- Ag2 Cd1 S2 Se2 Sn1 (P2/m, monoclinic): r2SCAN+rVV10 modulus of elasticity in shear 29 GPa, Young's modulus E 77 GPa
- Be2 C2 V1 (P-3m1, trigonal): DFT-r2SCAN modulus of elasticity in shear 230 GPa, Young's modulus E 522 GPa
- As13 Ho14 Si3 (P-3m1, trigonal): DFT-r2SCAN modulus of elasticity in shear 54 GPa, Young's modulus E 132 GPa
- Ni1 Pd11 Zn4 (P-42m, tetragonal): DFT-r2SCAN modulus of elasticity in shear 40 GPa, Young's modulus E 111 GPa
- N2 Nb1 Ta1 (Imm2, orthorhombic): DFT-r2SCAN modulus of elasticity in shear 245 GPa, Young's modulus E 594 GPa
- H3 Mg1 Na1 (P63/mmc, hexagonal): r2SCAN+rVV10 modulus of elasticity in shear 19 GPa, Young's modulus E 48 GPa
- Ba1 Ni2 P4 (Immm, orthorhombic): DFT-r2SCAN modulus of elasticity in shear 55 GPa, Young's modulus E 142 GPa
- As1 Cu1 F6 (R-3, rhombohedral): DFT-r2SCAN modulus of elasticity in shear 11 GPa, Young's modulus E 26 GPa
- Al4 As4 Mg1 Te2 Zn1 (Pmc21, orthorhombic): DFT-r2SCAN modulus of elasticity in shear 32 GPa, Young's modulus E 81 GPa
- Co8IrPt23 (P4/mmm): DFT-r2SCAN modulus of elasticity in shear 96 GPa, Young's modulus E 255 GPa
- Cd1 Li1 Rh1 Sn1 (R-3m, rhombohedral): r2SCAN+rVV10 modulus of elasticity in shear 35 GPa, Young's modulus E 95 GPa
- Ti7C6N (C2/m): DFT-r2SCAN modulus of elasticity in shear 208 GPa, Young's modulus E 495 GPa